DFT results

compound	symmetry	system	lab value	theory	remark	result
Cs3Sb2Br9	P-3m1	temperature: 300, bands: hse06, carriers: holes, doping: 19	optical gap = 2.3 eV (trigonal)	derived from HSE06 and from r²SCAN's bands fitted to HSE06's (with spin-orbit coupling)	-	calculated band gap including spin-orbit coupling 2.24 eV
WMoSe4	P-6m2	-	-	a fit to the RPA's screening (on r²SCAN's bands)	-	range-separation parameter 1.35 Å⁻¹
Sc5C2S3	R-3m	spin-orbit: if heavy	-	phonons alone in r²SCAN, at 300 K	-	phonon-limited electrical resistivity at room temperature 26.39 μΩ-cm; electron MFP at room temperature (r²SCAN, incl. SOC correction if any) 11.7 nm
LiGaTi2O6	R3, No. 146	-	-	r²SCANh	-	calculated minimum vertical gap between the valence and conduction bands 4.78 eV; calculated band gap including spin-orbit coupling 4.74 eV; mass density 4.55 g/cc; ΔE vs. competing phases 30 meV per atom
Tl2NiTiO6	P2_1/c, No. 14	-	-	r²SCANh	-	largest local moment 1.69 Bohr magnetons; volume magnetization μ0M 0.00 T; ferromagnetic stabilization energy relative to the lowest competing magnetic order -4 meV per magnetic atom
Zn2BiSb3	P4_1, No. 76	(103) surface plane	-	DFT (r2SCAN)	may be polar	surface energy 0.44 J/m²
ZrNb13N	P4/mmm, No. 123	-	-	DFT (r2SCAN)	-	E_form -0.25 eV per atom
chalcopyrite-type BeSiP2	-	-	-	DFT (r2SCAN)	-	calculated minimum vertical gap between the valence and conduction bands 1.46 eV
Sr2ZnTaO6	I4/m, No. 87	-	-	r²SCAN+rVV10	-	E_form -2.80 eV per atom
Ba2Pd3O8	R-3m	-	-	DFT (r2SCAN)	-	E_form -1.29 eV per atom
NaBiSe2	R-3m, No. 166	(10-17) surface plane	-	DFT (r2SCAN)	-	surface energy 0.34 J/m²
KTlGa2Te3	P2/m, No. 10	-	-	r²SCAN+rVV10	-	atomic volume 33.4 Å3/atom
MgSnN2	P-4m2, No. 115	wavelength: 470, thickness: 500, diameter: 20, bias: 1.2, gap: HSE06, bands: semilocal	-	HSE06, with r²SCAN's spin-orbit correction	-	calculated bandgap of the photodiode absorber 2.03 eV
YInO2	Cm, No. 8	-	-	DFT (r2SCAN)	-	calculated minimum vertical gap between the valence and conduction bands 1.38 eV
Sc2SnSbTe2	P-4m2, No. 115	(111) surface plane	-	r²SCAN+rVV10	-	surface energy 0.58 J/m²
Ta2CuZn3	P6_3/mmc, No. 194	-	-	DFT (r2SCAN)	-	E_form -0.10 eV per atom
OF2	Aea2, No. 41	-	-	r²SCAN+rVV10	-	mass density 2.16 g/cc; ΔE vs. competing phases 88 meV per atom; cohesive energy Ec 1.56 eV per atom
LuSc3Ir4	Im-3m, No. 229	-	-	DFT (r2SCAN)	-	calculated Eg 0.00 eV
MgHfH4	P6_3mc, No. 186	-	-	the Boltzmann equation for a metal (on r²SCAN's electron-phonon coupling, with PBEsol's spin-orbit correction)	-	electron MFP at room temperature (r²SCAN, incl. SOC correction if any) 10.0 nm; intrinsic (phonon-limited) resistivity ρe-ph at room temperature (r²SCAN plus SOC correction, if any) 20.75 μΩ-cm; r2SCAN square-wire resistivity ρ (w = 8 nm, T = 300 K, any SOC correction included) 24.9 μΩ-cm; Drude relaxation time at room temperature (r2SCAN, with any spin-orbit correction) 12.0 fs; resistivity anisotropy ρ_max/ρ_min 21.26; phonon-limited electrical resistivity at room temperature in the lowest-resistivity direction 14.16 μΩ-cm
InTaO2F4	P21/c	-	-	hybrid DFT (HSE06)	-	E_form -2.82 eV per atom
Na2PdH6	Fm-3m, No. 225	-	-	hybrid DFT (HSE06)	-	calculated minimum vertical gap between the valence and conduction bands 4.67 eV
ZnHf4Se8	P3m1, No. 156	-	-	Meep, on r²SCAN	-	dense L/S contrast of the mask 97.7 %; best focus (BF) difference between two pitches on the photomask 5.6 nm
KOCN	R3m, No. 160	-	-	DFT (r2SCAN)	-	atomic volume 19.8 Å3/atom
BaGa2O4	Pna2_1, No. 33	-	-	r²SCANh	-	calculated Eg 4.62 eV